First-principles data

DFT (PBE) run on Au3AsS3 [R3m, no. 160] finished: conduction-band effective mass = 0.24 m₀